SrCuO6I (P-31c), -3% biaxial strain in the (0001) plane by r2SCAN meta-GGA → calculated bandgap energy 0.00 eV
Cu2O5Y2 (P4_2/m) by DFT (PBEsol) → lowest zone-center optical phonon frequency (negative if imaginary) 103.3 cm-1
Ag6Pt (I4/mmm) by PET-OMat-S (machine-learned potential) (remark: without LO-TO splitting) → top zone-centre optical mode 168 cm-1
rubidium hexafluorouranate(IV) (P-62m) by LDA+U (remark: doubtful; without LO-TO splitting) → top zone-centre optical mode 462 cm-1
Fe4SSb4Se3 (P1) by DFT (PBEsol) (remark: doubtful) → orientationally averaged effective hole mass (harmonic average) 0.827 m_e
STe5Zn6 (P3m1), (10-10) in-plane biaxial strain of -3% by HSE06 hybrid DFT → volume 26.5 Å3/atom
S5TaTeZr2 (Cm), (001) in-plane biaxial strain of -1% by r²SCAN+D3(BJ) → a 18.57 Å, b 3.552 Å, length of lattice vector c 6.252 Å, theoretical density 5.243 g cm⁻³, ⟨d_NN⟩ 2.535 Å, shortest Te nearest-neighbour distance 2.886 Å
rhombohedral BiAlO3 (R3c), -1.2% uniaxial strain along [11-20] by PET-MAD-S 1.6 (machine-learned potential) → volume 11.0 Å3/atom
Co4Rh (I4/m), at 4 gigapascals by PBEsol+SOC → D(E) averaged from about 0.2 eV below to about 0.2 eV above E_F 1.370 states/eV per atom, maximum local spin moment 1.667 μ_B, largest orbital moment magnitude on any atom 0.072 μ_B
AlCu4Li (C2/m), +2% strain along the [001] axis, no transverse cell relaxation by HISS (remark: doubtful: it relaxed to a cell whose proportions differ from the given one's by over 8%) → D(E) averaged from about 0.2 eV below to about 0.2 eV above E_F 0.225 states/eV per atom, total energy per atom referenced to zero strain 2.110 meV/atom, longitudinal stress in uniaxial tension (+) or compression (−) 2.533 GPa
Al2In2Li4S5Se3 (P1), ε_biax = +1% in the (100) plane, all other strains zero by PBEsol+D3 → calculated E_g^dir 2.532 eV
Cu2HgSnS4 (I-42m), -4.5% uniaxial strain along [100], other dimensions held by r2SCAN meta-GGA → total energy per atom referenced to zero strain 13.53 meV/atom, longitudinal stress in uniaxial tension (+) or compression (−) -4.394 GPa